{"compound": "alpha-beryllium oxide", "system": "oxygen vacancies, neutral", "method": "DFT (PBEsol)", "remark": "a lower structure may have been missed; this charge state may not be the stable one", "distance of the 4 nearest-neighbour Be atoms from the vacant lattice site [Å]": 1.60}